Simulation summary

4H-silicon carbide (P6_3mc, no. 186), Mn-for-C substitution, 4H, C(k) site, charge state +2, 3 unpaired electrons, off-center Mn resembling an interstitial-vacancy pair, free-carrier scattering neglected, defect concentration 1×10²⁰ cm⁻³, directionally averaged | r2SCAN + T-matrix and Boltzmann transport (remark: this method missed its lab check on dopants that give free carriers; the defect's scattering is probably a little low; leaves out scattering by the defect's spin or reorientation) | 200 K lattice thermal conductivity 237 W m-1 K-1 | 400 K lattice thermal conductivity 107 W m-1 K-1 | 600 K lattice thermal conductivity 75.6 W m-1 K-1